r²SCAN predicts that Ga5Ge2 (space group C2/m) has a density of 4.77 g/cm³, an energy above competing phases of 19 meV/atom and a cohesive energy of 3.12 eV/atom.

HSE predicts that chalcopyrite MgSnP<sub>2</sub> has a computed least direct gap of 2.11 eV and a computed band gap with spin-orbit coupling of 2.09 eV.

r2SCAN+rVV10 predicts that monoclinic AgTaSb<sub>2</sub>Te<sub>6</sub> (space group P2<sub>1</sub>/m) (remark: the magnetic order is undecided) has a largest atomic moment of 0.51 μB, a magnetisation of 0.03 T, a size of the spin polarisation at Fermi level of 14 % and a lead of parallel spins over the best other order of 0.0 meV per magnetic atom.

r2SCAN+U predicts that AlCoCu4Li2Cs4F24 (space group No. 10) has a volume of 14.4 Å³ per atom.